Calculated properties

Calculations on ZrTaW2Si2 [Fmm2] with DFT (PBEsol) yield a lowest zone-centre optic mode frequency (negative when imaginary) of 93.90 cm⁻¹, an electron-phonon coupling strength λ of 0.720 and an electronic mean free path ℓ at 300 K of 2.636 nm.